DFT results

| Compound | Symmetry | Case | Theory | Remark | Result |
|---|---|---|---|---|---|
| ZrO2 | Pca21 | interstitial N, in the growth that favours it most, with chemical potentials relative to the elements of -1.03 eV for N | r²SCAN with HSE06 band edges | a lower state may be missing; not checked against measurements | formation energy (charge +3, Fermi level at VBM) 0.55 eV; formation energy (charge +2, Fermi level at VBM) 1.99 eV; formation energy (charge +1, Fermi level at VBM) 3.41 eV; formation energy (charge 0, Fermi level at VBM) 5.49 eV; formation energy (charge -1, Fermi level at VBM) 8.22 eV; formation energy (charge -2, Fermi level at VBM) 12.20 eV |
| alpha-silicon nitride | P31c, No. 159 | iridium atom occupying a silicon lattice site, Wyckoff 6c, CN = 4 (N), d$_{avg}$ = 1.74 Å, μ$_i$ = μ$_i$(elemental phase) | HSE06 | a hybrid suits this metal reservoir poorly; not checked against measurements | formation energy (charge -3, Fermi level at VBM) 19.14 eV; formation energy (charge -4, Fermi level at VBM) 24.13 eV |
| ZnInGaO$_4$ (indium gallium zinc oxide) | R3m, No. 160 | manganese atom occupying a zinc lattice site, best-case growth conditions for incorporation, μ_Mn = -0.93 eV and μ_Zn = -0.21 eV with the elemental standard states as zero | r²SCAN with HSE06 band edges | not checked against measurements | formation energy (charge +2, Fermi level at VBM) -3.68 eV; formation energy (charge +1, Fermi level at VBM) -2.45 eV; formation energy (charge 0, Fermi level at VBM) 0.08 eV; formation energy for E$_F$ in the middle of the band gap -0.94 eV |